First-principles data

formula  symmetry  theory  mixing enthalpy with respect to F-43m AgInSn and F-43m AuInSn [meV/atom]
tetragonal AgAuIn2Sn2  P-4m2  GGA-PBEsol  1.808